DFT results

free-standing (100) slab of cubic (Fm-3m) HfO₂ with 6 cation layers, 2 H₂O adsorbed on each surface per 25 Å² cell by LDA on r2SCAN+rVV10 geometries (remark: not checked against measurements; the film left that phase as it relaxed, and what it became depends on the search) → surface excess energy per unit area relative to the parent crystal and gaseous H₂O at 0 K, averaged over both sides -0.844 J m⁻², formation energy relative to monoclinic P21/c bulk and gas-phase H₂O at 0 K -57.0 meV per cation